First-principles data

Calculations on triclinic ordered Si1.5Ge0.5N2O (P1, no. 1) with DFT-r2SCAN yield a static dielectric constant of 6.7.
With DFT-r2SCAN, we obtain for La2Sn2S3OCl2 (Pm) (on the lattice of La2Pb2S3OCl2) a static dielectric constant of 11.5.
With DFT-PBEsol, we obtain for orthorhombic ordered K0.5Rb1.5PdH2 (Amm2, no. 38) (remark: doubtful) a static dielectric constant of 10.2.
With DFT-r2SCAN, we obtain for cubic AsRhTe (P213, no. 198) (with the lattice vectors of RhAsSe) (remark: doubtful) a static dielectric constant of 24.4.
Calculations on LaSe2 (Immm) (+0.75% biaxial strain in the (010) plane) with DFT-r2SCAN yield a static dielectric constant of 15.5.
With DFT-PBEsol, we obtain for tetragonal H4MgRb2 (I4/mmm, no. 139) a static dielectric constant of 7.6.
With DFT-PBEsol, we obtain for triclinic Cu2S3SeSiSr (P1, no. 1) a static dielectric constant of 12.6.
With DFT-r2SCAN, we obtain for cubic O6Ra2TaTl (Fm-3m, no. 225) a static dielectric constant of 33.2.
Calculations on monoclinic InO4Rb2Tl (P2/m, no. 10) (-1% (010) biaxial strain) with r2SCAN+D3(BJ)-ATM yield a static dielectric constant of 11.4.
Calculations on NaScPb2O6 (R3) (+1% biaxial strain in the (10-10) plane, other dimensions held) with DFT-r2SCAN yield a static dielectric constant of 15.9.
With r2SCAN+D3(BJ), we obtain for tetragonal Lu2NbO8P (P-42m, no. 111) a static dielectric constant of 15.7.
Calculations on monoclinic F4PTl (C2, no. 5) with DFT-r2SCAN yield a static dielectric constant of 14.8.